Calculated properties

With TASK on r2SCAN+rVV10 geometries, we obtain for a shorted capacitor of polar (Pca21) HfO2 (001) between Mo(110) electrodes (8 cation planes thick, bcc Mo strained to fit the film, abrupt single-domain model, polarization counted from cubic fluorite, with 1/2 O removed and 1/2 N added for each outermost cation at its top interface, polarized away from the top interface) (remark: the same calculation in HSE06 missed its lab check) an electron barrier (interface that the polarization points away from) of 2.57 eV, an electron barrier (interface that the polarization points toward) of 2.86 eV, a hole barrier (interface that the polarization points away from) of 3.28 eV and a hole barrier (interface that the polarization points toward) of 2.99 eV. Calculations on a shorted thin-film capacitor of wurtzite-structured Zn0.67Mg0.33O(0001) with Ta-terminated TaC(111) as top and bottom electrodes (8 cation planes thick, ordered alloy with zigzag chains of the rarer cation, rock-salt TaC strained to fit the film, single domain) with PBEsol with a finer k-mesh on r2SCAN+rVV10 geometries (remark: the same calculation in HSE06 missed its lab check; an interface reacted; a band edge is near the Fermi level in r2SCAN+rVV10, so carriers may spill into the film) yield an electron barrier (interface that the polarization points away from) of -0.24 eV, an electron barrier (interface that the polarization points toward) of -0.49 eV, a hole barrier (interface that the polarization points away from) of 1.87 eV and a hole barrier (interface that the polarization points toward) of 2.12 eV.